Calculated properties

## Sn4Ir2Mn [R-3m, #166]
MACE-MPA-0 (machine-learned potential) results
remark: not the ground state
lowest optical phonon at the zone centre (negative if imaginary): 47.71 cm⁻¹

## Sc4C2SbAs [P-6m2], +0.5% biaxial strain in the (11-20) plane
r2SCAN meta-GGA results
lattice constant a: 3.436 Å
lattice constant c: 13.66 Å
density: 4.787 g/cm³
mean distance to the nearest neighbour: 2.470 Å
shortest distance from As to its first shell of neighbours: 2.784 Å
longest distance from As to its first shell of neighbours: 2.802 Å

## In2Ba3O5Se [P4/mmm, #123]
EV93 results
theoretical smallest direct gap: 0.980 eV

## AlFe3 [I4/mmm, #139], -3% biaxial strain in the (001) plane, other dimensions held
PBEsol+DMFT results
largest lasting moment of a d shell in the paramagnet: 2.092 μB
largest instantaneous moment of a d shell: 2.455 μB

## CoSr2B2O6 [C2/m, #12]
DFT (PBEsol) results
magnetic moment: 0.3 μB/atom

## Al2PtRh2IrMn2 [P-4m2, #115]
r2SCAN meta-GGA results
formation energy: -0.9 eV/atom

## Cu6AgNi [P2/m, #10], at 5 GPa
HSE06 hybrid DFT results
volume: 12 Å³/atom

## NbSBr2 [C2, #5]
r2SCAN+D3(BJ) results
volume: 26 Å³/atom

## Ag2S3 [R-3m, #166], at 5 GPa
HSE06+D3(BJ) results
volume: 16 Å³/atom

## AlTaTi2 [P4/mmm, #123]
PET-OMat-S (machine-learned potential) results
shear modulus (Hill average): 39.43 GPa
Young's modulus (Hill average): 106.6 GPa
elastic constant C11: 136.9 GPa
elastic constant C12: 128.2 GPa
elastic constant C13: 100.5 GPa
elastic constant C33: 151.2 GPa

## MgCdCu3Sn [P63mc]
MS0 results
volume: 16 Å³/atom

## Al5Ga2P6As [R3m], at 4 GPa
GFN1-xTB (tight binding) results
volume: 21 Å³/atom